Simulation summary

Within r²SCAN+D4, V3Te3I (space group P3m1) (remark: the magnetic order is undecided) is found to have a maximum on-site magnetic moment of 2.55 Bohr magnetons and a magnetic polarization J of 0.00 T.
Within PBEsol against the same mixture relaxed again, K2PbHgS4 (space group I-42m) (compare: mixture) is found to have a formation energy with respect to competing phases (PBEsol) of 95 meV per atom.
Within r²SCAN+rVV10, CsZn5GaS7 (space group Pmn21) is found to have a magnetization M of 0.0 μB per atom.
Within r²SCAN, RhAuSn3 (space group R3m) is found to have a V/N of 22 Å³ per atom.
Within RPBE, the (30-1) facet of Ni5Ge3 (space group C2/c) is found to have a H adsorption energy (RPBE) of -0.52 eV, a S adsorption energy (RPBE) of -1.10 eV and a hydrogen adsorption energy minus sulfur adsorption energy calculated with the RPBE functional of 0.58 eV.
Within r²SCAN, V3(PO4)2 (space group P21/c) is found to have a formation energy per atom of -2.4 eV per atom.
Within GGA-PBEsol, Zr2O3 (space group P-4m2) (compare: mixture) is found to have a V0 (PBEsol) of 11.05 Å³ per atom and a PBEsol formation energy of -3.233 eV per atom.
Within r²SCAN, the (102) facet of ReAlSi (space group P4/nmm) is found to have a surface energy per unit area of 2.6 J m⁻².
Within HSE, CsBa2Pu2O6F (space group Cmcm) is found to have a theoretical energy gap of 2.5 eV.
Li2Pt3 (space group P4332) was studied in r²SCAN, where its V/N equals 13 Å³ per atom.
Within r²SCAN, Fe4CoAs3Se (space group Cm) is found to have a theoretical density of 6.80 g cm⁻³, an atomization energy per atom of 3.93 eV per atom and a density of states at the Fermi level of 0.394 per eV per atom.
In2VO4(AsO4) (space group Pmc21) was studied in HSE, where its theoretical direct band gap equals 4.43 eV.
orthorhombic YNiO3 perovskite was studied in r²SCAN, where its incompressibility equals 198 GPa.
Within r²SCANh, LiPrMo2O8 (space group P2/c) is found to have a theoretical density of 5.06 g cm⁻³ and a ΔE vs. competing phases of 36 meV per atom.
Within r²SCAN, K3Ta2As4O12Cl (space group P-3) is found to have a V/N of 18 Å³ per atom.
Within r²SCAN, AlGeSbO6 (space group P42nm) is found to have a shear modulus of elasticity of 140 GPa and a modulus of elasticity of 350 GPa.